First-principles data

| Formula | Symmetry | System | Functional | Remark | Electron effective mass [electron masses] |
|---|---|---|---|---|---|
| monoclinic Ta3NbN4O4 | Cm | - | r²SCAN | doubtful | 1.26 |
| BaPbAsBr | Pmm2 | - | TPSS | - | 0.68 |
| orthorhombic Pb2Mg3S4Se | Imm2 | - | PBE | - | 1.31 |
| orthorhombic Pb2ZnF6 | Immm | - | LDA | - | 0.63 |
| MgCdZn2O4 | Pm | +1.6% biaxial strain in the (001) plane, other dimensions held | LDA | - | 0.13 |
| cubic HfPtSi | F-43m | - | TASK | - | 1.01 |
| trigonal ScInAlN3 | P3m1 | - | LDA | - | 0.52 |
| trigonal CaGaGeH | P3m1 | - | r²SCAN | - | 0.27 |
| rhombohedral K4ZnP2 | R-3m | +1.5% shear strain between [0001] and [1-100] | PBE | - | 0.27 |
| B6N5P | R32 | at 4 GPa | optB88-vdW | - | 0.69 |
| rhombohedral InAl3O6 | R3 | +1.6% biaxial strain in the (0001) plane | PBEsol | - | 0.34 |
| CdPbO2 | - | nanosheet, -2% biaxial strain in its plane | PBE+D3 | - | 0.86 |
| orthorhombic BaSrTiSnO6 | Pmmm | at 2.5 GPa | PBE | - | 0.40 |
| SiP2O7 | P63/m | - | PBEsol+D3 | - | 0.54 |
| trigonal W4Se5Te3 | P3m1 | -1.5% uniaxial strain along [1-100] | LDA | doubtful | 0.45 |
| CdZnTe2 | P3m1 | +0.75% biaxial strain in the (0001) plane | PBE+D3(BJ) | - | 0.08 |
| orthorhombic CdZn6O7 | Imm2 | on the lattice of MgZn6O7 | LDA | - | 0.13 |
| MnI2 (manganese(II) iodide) | - | nanosheet, -2% uniaxial strain along a shortest lattice vector | PBE | doubtful | 0.88 |
| orthorhombic InAlN2 | Pmn2_1 | +3% biaxial strain in the (001) plane, other dimensions held | PBE+D3(BJ) | - | 0.15 |
| delafossite CuRhO2 | R-3m | -0.8% uniaxial strain along [1-100] | PBEsol | doubtful | 0.52 |
| trigonal Mo2S3Se | P3m1 | -3% uniaxial strain along [0001] | vdW-DF-cx | - | 0.58 |
| monoclinic In2GeHfO7 | Cm | - | r²SCAN | - | 0.38 |
| HfZrTi2O8 | Imm2 | +1.6% biaxial strain in the (001) plane | PBEsol | doubtful | 1.27 |
| monoclinic W4S7Te | Cm | -1.6% uniaxial strain along [100] | GFN1-xTB (tight binding) | - | 0.70 |